Computed values

Si incorporated on the Hf sublattice (SiHf) in ordered Hf0.5Zr0.5O2 (Pc) (polar orthorhombic phase, Hf and Zr in alternate (001) planes, charge 0, atom: O with 1 Si at 1.71 Å, 2 Zr at 2.17 to 2.37 Å and 1 Hf at 2.22 Å, 1.7 Å from the defect) was studied in r²SCAN, where its QTAIM atomic charge of O in the ground state equals -1.51 e and its O Bader charge variation ΔQ with respect to the perfect lattice equals -0.19 e.
A surface O atom (bonded to H and Si, and to Al of the adsorbate; donating an H bond to O; 0.1 Å below the adsorbate-free surface's top heavy atom) beside intact adsorbed AlMe2Cl on OH-terminated α-quartz SiO2(0001) with 9.7 OH nm⁻² as geminal silanols (adsorbate coverage of 0.70 per nm²) was studied in r2SCAN on r2SCAN+rVV10 geometries, where its atoms-in-molecules (AIM) charge on O in the ground state equals -1.58 e and its atoms-in-molecules (AIM) charge on O with the core vacancy present and its charge counted equals -0.93 e.
Within r2SCAN on r2SCAN+rVV10 geometries, an O atom (in CHO; bonded to C, and to Si of the surface) of reacted HCOOH (split into OH (on Si) and CHO (on Co and Si)) on clean CoSi2(111) surface with Si–Co–Si trilayer termination (adsorbate coverage of 0.91 per nm²) (remark: other products may be lower) is found to have an atoms-in-molecules (AIM) charge on O in the ground state of -1.31 e, an atoms-in-molecules (AIM) charge on O with the core vacancy present and its charge counted of -0.83 e and a core-hole-induced increase in the adsorbate's Bader electron count (overestimates CT) of 0.75.
An O atom (bonded to C, and to Ru of the surface; one of 2 alike) of intact adsorbed CO2 on RuAl(110) (clean surface) (adsorbate coverage of 1.00 per nm²) was studied in r2SCAN on r2SCAN+rVV10 geometries, where its atoms-in-molecules (AIM) charge on O in the ground state equals -1.09 e, its atoms-in-molecules (AIM) charge on O with the core vacancy present and its charge counted equals -0.73 e and its core-hole-induced increase in the adsorbate's Bader electron count (overestimates CT) equals 0.76.
Within r²SCAN, a pair made of an O interstitial and an O interstitial (O_i–O_i) in m-HfO2 (charge -2, atom: O with 1 O at 1.45 Å and 4 Hf at 2.08 to 2.74 Å, part of the defect) is found to have a QTAIM atomic charge of O in the ground state of -0.68 e.
An O atom (bonded to 3 Ti at 2.18 to 2.25 Å and 2 Zr at 2.26 to 2.27 Å; 1.3 Å outside the electrode's outer plane that the polarization points towards) in a stack of orthorhombic Hf0.5Zr0.5O2 capacitor with TiN(111) electrodes was studied in r²SCAN (remark: one small model of the interface; the stack's own moments are left out), where its oxygen net charge from Bader partitioning of the ground-state density equals -1.44 e.
An O atom (in C5H9O2; bonded to H and C; donating an H bond to O) of reacted acetylacetone (enol) (turned into C5H9O2 (with H from the slab, on Si)) on H/Si(110) (1 ML, one H on each top Si) (adsorbate coverage of 0.80 per nm²) was studied in r2SCAN on r2SCAN+rVV10 geometries (remark: other products may be lower), where its atoms-in-molecules (AIM) charge on O in the ground state equals -1.21 e, its atoms-in-molecules (AIM) charge on O with the core vacancy present and its charge counted equals -0.77 e and its core-hole-induced increase in the adsorbate's Bader electron count (overestimates CT) equals 0.11.
A pair made of N incorporated on the O sublattice and an O vacancy (NO–VO) in alpha-Al2O3 (charge +1, atom: O with 4 Al at 1.88 to 2.05 Å, 2.5 Å from the defect) was studied in r²SCAN, where its QTAIM atomic charge of O in the ground state equals -1.68 e and its O Bader charge variation ΔQ with respect to the perfect lattice equals -0.01 e.
An O atom (bonded to 5 Ti at 2.05 to 2.23 Å; 0.1 Å from the defect's centre; in the electrode's outer plane) at an N vacancy (in the electrode's outer plane) in a stack of amorphous HfO2 layer between (001)-oriented TiN electrodes with an additional 5.2 oxygen atoms per square nanometre was studied in r²SCAN (remark: one small model of the interface; the stack has a lower, rebuilt form; atoms move off their sites), where its oxygen net charge from Bader partitioning of the ground-state density equals -1.39 e.
Within r2SCAN on r2SCAN+rVV10 geometries, an O atom (in CO; bonded to C) of reacted tricarbonyl(1,3-cyclohexadiene)ruthenium (split into C8H8O2Ru (on Ru) and CO (on Ru)) on bare Ru(0001) (coverage 0.99 per nm²) (remark: other products may be lower) is found to have an atoms-in-molecules (AIM) charge on O in the ground state of -1.12 e, an atoms-in-molecules (AIM) charge on O with the core vacancy present and its charge counted of -0.74 e and a core-hole-induced increase in the adsorbate's Bader electron count (overestimates CT) of 0.93.
A surface O atom (bonded to 2 Ga, and to Zr of the adsorbate; 0.2 Å below the adsorbate-free surface's top heavy atom) beside intact adsorbed ZrCp(NMe2)3 on bare amorphous InGaZnO4 substrate (adsorbate coverage of 0.86 per nm²) was studied in r2SCAN on r2SCAN+rVV10 geometries (remark: one small patch, and a learned potential made the glass; at best metastable, as a reacted form is lower), where its atoms-in-molecules (AIM) charge on O in the ground state equals -1.30 e and its atoms-in-molecules (AIM) charge on O with the core vacancy present and its charge counted equals -0.80 e.
Within r²SCAN, an additional O atom in a-Mo2C (in one cell, at the highest saddle of the easiest endless path, with nearby atoms Mo 2.01, Mo 2.09, Mo 2.11, Mo 2.25, C 2.29, Mo 2.48 Å away) (remark: a learned potential made the glass) is found to have a partial charge on oxygen from Bader analysis of -1.18 e, an approximate V̄_O per atom of 6.3 Å^3 and a max. host atom displacement (C moves most) of 0.53 Å.